Simulation summary

## pristine Cu(111), tetrakis(dimethylamido)zirconium adsorbed on a full inhibitor layer of acetic acid (bound by AcOH → C2H3O2* + ½ H2; 6.7 per nm²), surface cell area 1.48 nm²
r²SCAN+rVV10 results
closest H···H contact between the adsorbed molecule and the inhibitor layer: 2.24 Å
Zr height of the precursor above the pristine layer's top heavy atom: 3.7 Å
adsorbate net charge from Bader analysis: 0.02 e

## bare Ru(0001), tricarbonyl(trimethylenemethane)ruthenium adsorbed on a full inhibitor layer of ethanethiol (bound by EtSH → C2H5S* + ½ H2; 6.3 per nm²), 1.57 nm² cell
r²SCAN+rVV10 results
closest H···H contact between the adsorbed molecule and the inhibitor layer: 2.27 Å
Ru height of the precursor above the pristine layer's top heavy atom: 3.4 Å
adsorbate net charge from Bader analysis: -0.01 e